Simulation summary

When a (114)-oriented surface of AlGa₂Zr (I4/mmm) is calculated with DFT-r2SCAN, the work function is 3.60 eV.